Simulation summary

* ordered PbZr0.5Ti0.5O3 (space group No. 123), under 12 GPa: r²SCAN (remark: doubtful) electron effective mass 0.77 mₑ
* Ni3Co2Si10 (space group No. 139), biaxial ε∥ = -1.5%, (001) plane: PET-OMat-S (machine-learned potential) strain-induced change in total energy 2.907 meV atom⁻¹, mean in-plane stress σ∥ (positive = tensile) -2.438 GPa